DFT results

Task: estimate the DFT-HSE06 result for a neutral S antisite on the Sn site in CZTS (Cu2ZnSnS4) (space group P-42c) (32 atoms per supercell) (remark: doubtful: the run may have ended in a false, metastable or unconverged electronic or spin state).
Answer: theoretical widest gap near the Fermi level 0.611 eV and theoretical gap between filled and empty levels 0.000 eV

Q: What does DD-RSH-CAM give for Sn3Pt2S10 (space group C2/m)?
A: The theoretical widest gap near the Fermi level is 2.313 eV and the theoretical gap between filled and empty levels is 2.313 eV.

Task: estimate the DFT-PBEsol result for a neutral vacant P site (site 1 of 2) in ordered Sr2PCl0.5Br0.5 (space group P2/m) (32 atoms per supercell) (remark: doubtful).
Answer: theoretical widest gap near the Fermi level 0.379 eV

Task: estimate the LC-ωPBE result for a neutral vacant O site (next to 1 In and 2 Ta) in indium tantalate (InTaO4) (space group Cmmm) (24 atoms per supercell).
Answer: theoretical widest gap near the Fermi level 7.522 eV and theoretical gap between filled and empty levels 7.522 eV